| Compound | Space group | Case | Method | Remark | Result |
|---|---|---|---|---|---|
| TaMnFe2Co4As4 | Pm | - | PBEsol | - | cell volume per atom 13 Å³ per atom |
| LaRuNiGa<sub>2</sub> | No. 129 | - | r²SCAN+SOC | - | density of states within about 0.4 eV of the Fermi energy 0.655 states/eV per atom |
| SnB<sub>2</sub>TiO<sub>6</sub> | No. 148 | neutral O self-interstitial, 40-atom cell, from the pure elements | r²SCAN+rVV10 | doubtful: it includes the strain energy of another functional's geometry | formation enthalpy -1.0 eV |
| CsZn4P2As | P4/mmm | neutral phosphorus-site vacancy (V_P), 32-site supercell | HSE06 | doubtful | calculated largest energy gap near the Fermi level 0.499 eV; total magnetization of the cell 1 Bohr magnetons |
| Hf2PtSe3Te3 | Cm | sheet, 2 layers | r²SCAN+D3(BJ) | doubtful: the cells may differ in a second way, such as a distortion that only some of them made, so their differences needn't come from the stated change | calculated minimum direct band gap 0.593 eV |
| NiAgBi<sub>2</sub> | No. 164 | - | PBEsol | - | lowest optical phonon frequency at Γ (imaginary shown as negative) 79.51 1/cm |
| Ti5In2Sn | I4/mmm | (100) surface, 10.3 Å film | PBEsol | - | density of states within about 0.2 eV of the Fermi energy 1.154 states/eV per atom |
| Sc<sub>4</sub>Ga<sub>2</sub>O | - | (100) surface slab, about 8 Å thick (on the ordered crystal's own axes) | HISS | - | calculated band gap 0.0 eV |
| MnCo4Ni4 | - | (100) film, about 11 Å thick (on the ordered crystal's own axes), with Fe for the outermost Ni | HSE06 | - | density of states within about 0.2 eV of the Fermi energy 0.196 states/eV per atom; near-E<sub>F</sub> spin polarization 16.60 %; highest spin moment of any atom 3.876 Bohr magnetons |
| GeSi<sub>13</sub>C<sub>2</sub> | No. 8 | neutral C-on-Si antisite defect (site 6 of 10), 32-atom cell, from the pure elements | HSE06 | doubtful: it includes the strain energy of another functional's geometry | formation enthalpy 1.3 eV |
| Ba<sub>4</sub>SSe<sub>3</sub> | No. 166 | (11-20) surface plane, 11.5 Å film | HSE06 | - | calculated minimum direct band gap 2.409 eV |
| O'3-sodium nickelate | No. 12 | (100) surface plane, 5.0 Å film | LDA | - | magnetic moment per atom 0.2 μ_B/atom |